compound  space group  system  method  result
trigonal Mo2S2SeTe  P3m1  +2% strain along [11-20], no Poisson relaxation  PBE+D3(BJ)  mean NN distance 2.498 Å; shortest S–X distance (X in the first shell) 2.424 Å; d_max from S to its first coordination shell 2.441 Å
HfWO5  Cm  +1% biaxial strain in the (100) plane, other dimensions held  GGA-PBEsol  mean NN distance 1.896 Å; shortest W–X distance (X in the first shell) 1.777 Å; d_max from W to its first coordination shell 2.167 Å
orthorhombic ordered Ta0.5Nb0.5O2  Pmmm  +2.4% strain along [010], no Poisson relaxation  r²SCAN  mean NN distance 2.027 Å; shortest Ta–X distance (X in the first shell) 1.981 Å; d_max from Ta to its first coordination shell 2.111 Å
PtTe2  -  sheet, +4% biaxial strain in its plane  GGA-PBEsol  mean NN distance 2.712 Å; vertical distance between the top and bottom atoms 2.592 Å; shortest Pt–X distance (X in the first shell) 2.712 Å; d_max from Pt to its first coordination shell 2.712 Å
α-gallium fluoride  -  using the AlF3 cell parameters  GGA-PBE  mean NN distance 1.910 Å; average of the 6 shortest interatomic distances from the Ga site 1.910 Å
tetragonal Y5Pt2Bi  I4/mcm  using the Y5Ni2Bi cell parameters  GGA-PBEsol  mean NN distance 2.940 Å; average of the 9 shortest interatomic distances from the Pt site 2.920 Å
trigonal Cu2InGaO4  P-3m1  using the Cu2InAlO4 cell parameters  GGA-PBEsol  mean NN distance 1.879 Å; average of the 6 shortest interatomic distances from the Ga site 2.012 Å
InGaS2  -  sheet  GGA-PBE  mean NN distance 2.407 Å; vertical distance between the top and bottom atoms 4.981 Å; unit-cell parameter a 3.757 Å; unit cell dimension b 6.540 Å; average of the 3 shortest interatomic distances from the S site 2.460 Å
YSc2AlN4  I4/mmm  -3.6% uniaxial strain along [001], other dimensions held  GGA-PBE  mean NN distance 2.084 Å; shortest Y–X distance (X in the first shell) 2.306 Å; d_max from Y to its first coordination shell 2.306 Å
tetragonal Cs3Ca2Cl7  I4/mmm  using the Rb3Ca2Cl7 cell parameters  GGA-PBEsol  mean NN distance 2.831 Å; mean first-shell distance ⟨R⟩ for the Cs site 3.646 Å
RbCdSb  P4/nmm  on the lattice of KCdSb  GGA-PBEsol  mean NN distance 3.142 Å; average of the 9 shortest interatomic distances from the Rb site 3.638 Å
tetragonal ordered Mg0.2Cd0.8Se  I-4m2  +2% strain along [110], no Poisson relaxation  GGA-PBEsol  mean NN distance 2.635 Å; shortest Cd–X distance (X in the first shell) 2.653 Å; d_max from Cd to its first coordination shell 2.656 Å
monoclinic Ga2Al2N3Sb  Pm  using the Ga2Al2N3As cell parameters  GGA-PBEsol  mean NN distance 1.970 Å; average of the 4 shortest interatomic distances from the Sb site 2.477 Å
orthorhombic barium oxide (BaO)  Pbcm  using the PbO cell parameters  rev-vdW-DF2  mean NN distance 2.444 Å; average of the 4 shortest interatomic distances from the Ba site 2.541 Å
monoclinic Ga2AlAs3  Cm  using the Ga2AlP3 cell parameters  GGA-PBEsol  mean NN distance 2.358 Å; average of the 4 shortest interatomic distances from the As site 2.360 Å
hexagonal Na6SbBi  P-6m2  using the Na6AsBi cell parameters  GGA-PBE  mean NN distance 3.079 Å; average of the 11 shortest interatomic distances from the Sb site 3.267 Å
tetragonal HfTiGe2O8  I-4  using the HfZrGe2O8 cell parameters  GGA-PBE  mean NN distance 1.871 Å; average of the 8 shortest interatomic distances from the Ti site 2.176 Å
orthorhombic RuTa3O8  Cmmm  using the RuIr3O8 cell parameters  GGA-PBE  mean NN distance 1.950 Å; average of the 6 shortest interatomic distances from the Ta site 1.991 Å
monoclinic GaB3N2P2  Cm  (001) biaxial strain, ε∥ = +2%, ε⊥ = 0  PBE+D3(BJ)  mean NN distance 1.689 Å; shortest B–X distance (X in the first shell) 1.411 Å; d_max from B to its first coordination shell 1.692 Å
cubic CaCu3Sn4O12  Im-3  using the CaCu3Ru4O12 cell parameters  GGA-PBE  mean NN distance 1.969 Å; average of the 6 shortest interatomic distances from the Sn site 2.009 Å
tetragonal SrTiO3  I4/mcm  -3% biaxial strain in the (001) plane, other dimensions held  GGA-PBE  mean NN distance 2.065 Å; shortest Sr–X distance (X in the first shell) 2.568 Å; d_max from Sr to its first coordination shell 2.940 Å
Ti8CN3  C222  +3% biaxial strain in the (001) plane, other dimensions held  GGA-PBEsol  mean NN distance 2.071 Å; shortest C–X distance (X in the first shell) 2.087 Å; d_max from C to its first coordination shell 2.113 Å
Ba3ICl5  -  atomically thin sheet  GGA-PBEsol  mean NN distance 3.078 Å; vertical distance between the top and bottom atoms 3.249 Å; unit-cell parameter a 8.273 Å; average of the 6 shortest interatomic distances from the Ba site 3.105 Å
rhombohedral InAlO3  R32  using the GaAlO3 cell parameters  GGA-PBE  mean NN distance 1.892 Å; average of the 6 shortest interatomic distances from the In site 2.101 Å